Calculated properties

When the (10-10) surface of PtCu5 intermetallic (P-3m1, no. 164) (slab thickness = 6.8 Å) is calculated with PBEsol, the work function Φ is 4.82 eV.
We ran LDA on the (110) surface of tin silicide Sn3Si (I-42d, no. 122) (slab thickness = 5.6 Å) and found that its work function Φ is 4.55 eV.
We ran PBE on the (001) surface of osbornite (TiN) (slab thickness = 6.3 Å) and found that its work function Φ is 2.85 eV. Experimentally, TiN (Fm-3m) has a work function of 3.75 eV.
We ran PBEsol on the (110) surface of HfPdBi intermetallic (I4mm, no. 107) (slab thickness = 14.3 Å) and found that its work function Φ is 4.05 eV.